DFT results

compound	system	method	ionisation energy [eV]
(1 1 1) spinel MnSc2Se4 surface	top layer a half layer of Sc, then Mn, from the bulk band edges	r2SCAN meta-GGA	5.19